DFT results

formula  symmetry  case  theory  remark  result
Nb2VMo  Fm-3m  -  LDA  -  mean density of states in a window of roughly ±0.2 eV centred on EF 1.270 states/eV per atom; average Fermi velocity 4.859 10⁵ m/s
TiMo  I4/mmm  on the lattice of TiNb  PBEsol  -  mean density of states in a window of roughly ±0.2 eV centred on EF 1.459 states/eV per atom
LaTi2SnC  P4/mmm  -  r²SCAN+SOC  doubtful: the cells may be in different spin or electronic states, so their differences needn't come from the stated change  mean density of states in a window of roughly ±0.2 eV centred on EF 0.666 states/eV per atom
Hf2TaWC4  Cmmm  -  HSE06  -  mean density of states in a window of roughly ±0.2 eV centred on EF 0.247 states/eV per atom
Au4ZnGe2  P4/mmm  -  HSE06  -  mean density of states in a window of roughly ±0.2 eV centred on EF 0.236 states/eV per atom
WTiSi2  Imm2  -  HSE06  -  mean density of states in a window of roughly ±0.2 eV centred on EF 0.263 states/eV per atom; average Fermi velocity 6.695 10⁵ m/s
CoSn2  I4/mcm  uniaxial strain ε = +2.4% along [100]  LDA (VWN)  -  mean density of states in a window of roughly ±0.2 eV centred on EF 0.503 states/eV per atom
TiSnTaSe6  P3m1  -2% (10-10) biaxial strain  BEEF-vdW  -  mean density of states in a window of roughly ±0.2 eV centred on EF 0.364 states/eV per atom; E(ε) − E(0) 3.724 meV/atom; average in-plane stress (σxx + σyy)/2 (tensile > 0) -1.155 GPa
VRh  Cmmm  +3% (100) biaxial strain  MS2  -  mean density of states in a window of roughly ±0.2 eV centred on EF 0.480 states/eV per atom; average Fermi velocity 3.225 10⁵ m/s
TaRuC  P-62m  -  WC  -  mean density of states in a window of roughly ±0.2 eV centred on EF 0.523 states/eV per atom
La4Hg3Ga  R-3m  -  r2SCAN  -  mean density of states in a window of roughly ±0.2 eV centred on EF 1.302 states/eV per atom
Cd4Cu  I4/mmm  -  LDA  -  mean density of states in a window of roughly ±0.2 eV centred on EF 0.352 states/eV per atom